DFT results

Calculations on HfInSn [Cmcm] with r2SCAN yield a formation energy per atom of -0.24 eV per atom.
With r2SCAN, we obtain for Cs2RbBr3F6 [C2/m] a me* of 1.21 m₀.
With LDA, we obtain for MoTi3C4 [I4/mmm] an atomic volume of 9.7 Å3/atom.
Calculations on NiZnAl [Imma] with SOGGA yield an electronic DOS in a window of about ±0.2 eV centered on the Fermi energy of 0.365 states/eV per atom.
Calculations on Sr2Au4ZnAgAl4 [C2/m] (at 1 GPa) with PBEsol yield an electronic DOS in a window of about ±0.4 eV centered on the Fermi energy of 0.340 states/eV per atom.
Calculations on TiAgCu4 [F-43m] with PET-OMAD-S (machine-learned potential) yield a formation energy per atom of -0.08 eV per atom.
Calculations on MnFe2Pt [R-3m] (constrained to the MnFe2Ni lattice) with MACE-MPA-0 (machine-learned potential) (remark: without LO-TO splitting) yield a highest-frequency Γ mode without LO–TO splitting of 261 1/cm.
Calculations on HgMoO4 [C2/c] with HSE06 yield a computed smallest valence-to-conduction band gap at the same k-point of 4.057 eV.